Calculated properties

| Compound | Space group | System | Theory | Remark | Result |
|---|---|---|---|---|---|
| hydroxylated m-HfO2(-111) surface (OH coverage: 2.3 nm⁻² terminal, 2.3 nm⁻² bridging) | - | band of the O-H stretch of hydrogen-bonded OH bonded to two Hf (2 modes per cell) at the reacting site before the step O-H* + Si(nPr)Cl3 → O-Si(nPr)Cl2* + HCl, 1.3 nm² per periodic cell | rev-vdW-DF2 | not checked against measurements | infrared band strength per cell for out-of-plane polarisation 74 km/mol |
| aqueous species Hg(C2H8N2)2²⁺ | - | roughly tetrahedral, singlet, ligand bound by 4 amine N; ligand, in any protonation state: ethylenediamine | ωB97M-V/SMD//B3LYP-D4 with no outer waters | - | min. WBO(Hg–N_amine) 0.20; highest Wiberg bond order from Hg to the ligand's amine N 0.22 |
| otherwise hydrogen-covered germanium (001)-(2×1) surface | - | reaction Si2H5* + H* → SiH2* + SiH4(g) (elimination from an adsorbed fragment; the group's SiH3 leaves with the other site's H, and its Si atom bonds to that site) at neighbouring atoms of two dimers in one row (Ge-Si2H5 and Ge-H), in-plane supercell area 2.56 nm² | HSE06-D3(BJ)//r2SCAN+rVV10 | not checked against measurements | ΔE_rxn (separated products) 1.19 eV; E_rxn, adsorbed final state, no desorption 0.91 eV; product desorption energy 0.28 eV |
| (10-10)-oriented LaCl3 surface | - | reaction La(NH2)2* + Cl* + NH3(g) → La(NH2)3* + HCl(g) at a top La atom (originally bonded to 8 Cl), 1.96 nm² slab cell | ωB97M-V//r2SCAN+rVV10 | not checked against measurements; a state may be metastable | reaction energy of ligand uptake 1.82 eV |
| SiF3-NHSiH3 cluster model of silicon nitride at the fourth transition state of its aqueous Si-N bond cleavage by HF2⁻ | - | 4 further explicit waters, etchant at 1 mol/L, associative path; at this point: Si-N breaks and H transfer | B3LYP-D4/C-PCM | - | length of the Si–N bond to the leaving group 3.200 angstrom; magnitude of the imaginary vibrational frequency 70 cm⁻¹ |
| CNH2(a) → CNH(a) + H(a) on the Si-terminated (110) face of Mo5Si3 | - | - | harmonic transition-state theory on optB88-vdW//rev-vdW-DF2 | the same calculation in rev-vdW-DF2 missed its lab check on barriers | log10(k1/s⁻¹), forward step, T = 200 °C -2.2; log10(k1/s⁻¹), forward step, T = 300 °C 0.4; log10(k1/s⁻¹), forward step, T = 400 °C 2.2; lg(k_rev/s⁻¹) at 300 °C, site-normalised, unit coverages 2.6 |
| zinc-blende ZnTe | - | Cl_Te-H_i pair, charge 0, C2v symmetry, local vibrational mode: the 4th highest of 4 | r2SCAN | - | fractional contribution of the defect's chlorine atom to the kinetic energy of the mode 0.74; squared amplitude of the normalised mass-weighted eigenvector on a Zn atom 2.39 Å from the defect Cl, larger of 2 such values 0.07; fraction of the mode's kinetic energy on a Zn atom 2.39 Å from the defect's Cl atom (smaller fraction of 2 such atoms) 0.07; angular deviation from ⟨110⟩ of the motion of the chlorine atom in the defect 0 deg |
| vapor-phase Mn(OH)(CO)3 splitting into neutral Mn(CO)3 and OH fragments | - | - | CCSD(T)//ωB97X-D3(BJ) | not checked against measurements; some of this molecule's thresholds have a large triples correction; spin-contaminated | ΔE_diss(0 K) 4.76 eV |
| hydroxylated anatase-phase TiO2 (001), terminal OH site density 4.7 per nm² | - | reaction O-H* + Ti(C5Me5)(OMe)3 → O-Ti(OMe)3* + C5Me5H (first ligand exchange), in-plane supercell area 1.28 nm² | rev-vdW-DF2//r2SCAN+rVV10 | r2SCAN+rVV10 missed its lab check on barriers; a barrierless path may exist; a lower path may exist | surface reaction barrier from the adsorbed reactant, E_act 1.40 eV; apparent activation energy (TS relative to the separated reactants) 0.19 eV; activation energy of the reverse reaction starting from the adsorbed products 0.57 eV; maximum uphill energy along the full pathway through desorption, from any state to any later one 1.40 eV |
| the reaction PtO(acac)* → PtO* + acac* on Pt(111) | - | acac: acetylacetonate | rev-vdW-DF2 | this method missed its lab check | intrinsic activation energy of the surface step, from the adsorbed reactant 1.21 eV |
| ZB InP | - | In_P defect, charge -1, spin 1/2, about Cs symmetry, nucleus: In with 3 P at 2.56 to 2.61 Å and 1 In at 2.65 Å, 2.65 Å from the atom with the most spin, mean of 2 alike | HSE06 | - | ∫(ρ↑ − ρ↓) dV over the atom's Voronoi cell 0.038 electrons; PAW-sphere s spin population of the atom 0.006 electrons; integrated p spin density inside the atomic PAW sphere 0.025 electrons; integrated d spin density inside the atomic PAW sphere 0.006 electrons |
| 1T-PtSe2-monolayer-supported Sb2 cluster | - | energetically best mounded or standing shape | r2SCAN+rVV10 | - | shortest intracluster Sb–Sb distance 2.49 angstrom; minimum distance to surface Se atoms 3.59 angstrom; cluster net charge from Bader analysis 0.07 e; cluster net spin magnetic moment from Hirshfeld analysis 0.0 μ_B; cluster/support interaction energy with the isolated cluster kept at its adsorbed geometry (positive for attraction) 0.31 eV |
| otherwise H-covered Si(110) | - | band of the symmetric Si-H stretch of SiH3 bonded to Si (one mode per cell) at the reacting site after the step Si2H6(g) → SiH3* + SiH3* (at two bonded surface atoms (bare Si and bare Ge)), 1.3 nm² cell | r2SCAN+rVV10 | the product may have lower forms | average length of the stretching bonds 1.487 angstrom; Cartesian spring constant between the bonded atoms along the internuclear axis 16.4 eV/Å² |
| Ru2Al3 | I4/mmm | Li migration by the vacancy mechanism, on Al's site, paired with a vacancy of Al, rich limits set by the pure elements or spontaneous vacancies, ignoring other compounds | RPBE on r2SCAN geometries | the same calculation in r2SCAN missed its lab check; an upper bound; diffusion in real samples may be far faster | activation energy of diffusion with equilibrium vacancies, Ru-rich 2.63 eV; activation energy of diffusion with equilibrium vacancies, Al-rich 3.75 eV |
| amorphous In-Zn-O with In:Zn = 1:2 | - | O atom (bonded to 1 In and 3 Zn at 1.97 to 2.19 Å), defect-free, melt-quenched sample 3 | LAK on r2SCAN geometries | such values missed their lab check; a learned potential made the glass | ¹⁷O C_Q -1.96 MHz |
| interstitial F at the Σ7 (321) symmetric tilt grain boundary with tilt axis [-111] in CsCl-type NiAl | - | solute coverage 1.09 atoms/nm² | r2SCAN + Landauer transport | this method missed its lab check on pure metals' clean boundaries; may not be converged | change in specific resistance relative to the clean grain boundary 0.117 fΩ m² |
| amorphous SiO_x (x = 1.75) in a supercell of composition Si40O70 | - | reaction Si-O + HBr → Si-Br + H-O of one molecule with one Si-O bond, in the product, at one 1.64 Å Si–O bond picked for a low product, with the attacked Si bonded to 4 O, and the leaving O to 2 Si at 128° to the bond | r2SCAN+rVV10 | the glass is a bond-switching model | Si–O distance for the scissile bond (attacked to departing atom) 3.12 angstrom; Si···Br separation of the attacked centre and the guest molecule's Br 2.18 angstrom; distance d(Br–H) between the molecule's Br and the H being transferred 5.67 angstrom; r(leaving O···transferred H) 0.97 angstrom |
| AlAs (F-43m) with 6.25% of the As atoms replaced by C (1.4×10²¹ cm⁻³) | - | periodically doped with neutral impurities, r2SCAN cell parameters from before doping, excluding SOC | LAK on r2SCAN geometries | not checked against measurements | depth of the Fermi level below the VBM (pristine host, same hole density, compensating jellium) 0.230 eV |
| amorphous Ga-Zn-O with Ga:Zn = 1:1 | - | Ga atom (bonded to 4 O at 1.83 to 1.86 Å), defect-free, melt-quenched sample 8 | r2SCAN with semicore states | such values missed their lab check; a learned potential made the glass | NQCC C_Q for Ga-71 6.3 MHz |
| breaking of the W-O bond in a cluster model of WO3, WO2(OH)-OWO2OH, on reaction with HF in the aqueous phase | - | 1 further explicit water, [etchant] = 1 M, path with the metal binding the incoming group first | r2SCAN-D4/SMD//B3LYP-D4 | this method missed its lab check; the vibrations don't confirm a saddle; includes the metal's uptake of water; the metal may hold too few waters; forms with a further bridge, which can be much lower, were left out | Gibbs energy at 25 °C of the second transition state, where the tungsten–oxygen bond breaks, referenced to infinitely separated reactants 8.2 kJ/mol |
| wurtzite AlN(0001) capacitor with short-circuited Al(111) electrodes | - | 8 cation planes thick, fcc Al strained to fit the film, abrupt single-domain model, polarized from bottom to top, with one N vacancy in the outermost layer at the top interface, one per 58 Å², neutral cell | RPBE on r2SCAN+rVV10 geometries | not checked against measurements; an electrode reconstructed | vacancy creation energy referred to N2 at 0 K, with no correction 3.36 eV |
| reaction Cu(hfac)(vtms)* → Cu(CF3C(O)CC(CF3)O)(vtms)* + H* on Al/Cu-terminated η2-CuAl(001) (axes b < c < a) | - | hfac: hexafluoroacetylacetonate, vtms: vinyltrimethylsilane, SiC5H12 | harmonic transition-state theory on RPBE//rev-vdW-DF2 | the barrier may be too low, as DFT didn't follow the whole path; a much lower path may exist; it probably has a faster way to split | log10(k1/s⁻¹), forward step, T = 200 °C -2.2; log10(k1/s⁻¹), forward step, T = 300 °C 0.5; log10(k1/s⁻¹), forward step, T = 400 °C 2.5; lg(k_rev/s⁻¹) at 300 °C, site-normalised, unit coverages 5.9; log10 of the reaction probability per gas-surface collision at 300 °C -7.7 |
| TaN | P-6m2 | Zn_i migration | r2SCAN | not checked against measurements | barrier to migration parallel to the (001) plane 2.95 eV; upper limit on the migration energy for diffusion in all three dimensions 4.49 eV; formation energy of the highest transition state for Zn migration, referenced to bulk Zn 12.67 eV |
| H loss from adsorbed SiH2I2 to give SiHI2* and H* on the Ni/Si termination of NiSi(111) after preadsorption of 6.9 Cl atoms nm⁻² | - | slab cell with a surface area of 1.16 nm² | optB88-vdW//rev-vdW-DF2 | the same calculation in rev-vdW-DF2 missed its lab check on clean surfaces' barriers; it may split as it lands | intrinsic activation energy of the surface step, from the adsorbed reactant 0.98 eV |